Simulation summary

Formula; Space group; Case; Theory; Result
BiRhTi₄Sn₁₄O₄₀; P1, #1; -; r2SCANh; "calculated band gap with spin-orbit coupling 1.70 eV; density 6.67 g/cm³; energy above competing phases 36 meV/atom"
indium aluminum oxide In₃AlO₆; Ia3̄, #206; -; HSE06; calculated band gap 3.09 eV
V-Ni-Pt compound VNiPt; Cmcm, #63; (131) face; r2SCAN; work function 4.81 eV
HfZr₃TiTcSe₁₂; P1, #1; -; HSE06; calculated band gap 0.72 eV